RPBE predicts that a Si adatom on Ni(100) has a distance to the nearest Ni atom (at the easiest hop's saddle) of 2.17 Å, a height above the clean surface's outermost atom (at the easiest hop's saddle) of 1.74 Å, a Bader charge (at the easiest hop's saddle) of 0.50 e and a magnitude of its Hirshfeld spin moment (at the easiest hop's saddle) of 0.10 μB.